Computed values

[PBE] zinc tin oxide (ZnSnO3) [#12], +2% uniaxial strain parallel to [010]: CBM effective mass = 0.16 m0